compound & space group & case & functional & result \\
\hline
AlGa3P2Bi2 & C2 & - & hybrid DFT (HSE06) & mean Al–neighbor distance (2 nearest neighbors) 2.391 Å; mean Ga–neighbor distance (2 nearest neighbors) 2.399 Å \\
monoclinic Sn$_2$AgCuN$_2$O$_2$ & Pm & lattice fixed to that of CuAgGe$_2$N$_2$O$_2$ & PBEsol+D3 & calculated bandgap 0.00 eV \\
cubic MnHfF$_6$ (manganese hafnium fluoride) & Fm$\bar{3}$m & - & hybrid DFT (HSE06) & maximum local spin moment 4.491 μ_B \\
BaZrS3 & Cmmm & - & DFT (PBEsol) & mean atomic volume 24.6 Å^3/atom \\